DFT (PBE) run on Ag2 Cl1 I1 (R-3m) finished: volume = 25.6 Å³/atom